Calculated properties

H⁻ + Zr channel in DEA to gaseous ZrH by ωB97M-V//ωB97X-D3(BJ) (remark: not checked against measurements; a ground state's spin is unsure; an atom's spin-orbit lowering may be too small) => thermodynamic threshold energy at 0 K 1.74 eV
gas-phase dissociative electron attachment e⁻ + SiH3(nPr) → SiH3 + nPr⁻ by CCSD(T)//ωB97X-D3(BJ) (remark: not checked against measurements) => thermodynamic threshold energy at 0 K 3.62 eV
I-loss channel forming SiCl₂I⁻ in DEA to gaseous SiCl₂I₂ by PBE0-D3(BJ)//ωB97X-D3(BJ) (remark: not checked against measurements) => thermodynamic threshold energy at 0 K 0.02 eV
gas-phase dissociative electron attachment e⁻ + GaMe2(NMe2) → GaMe(NMe2) + CH3⁻ by B2GP-PLYP-D3(BJ)//ωB97X-D3(BJ) (remark: not checked against measurements) => thermodynamic threshold energy at 0 K 3.27 eV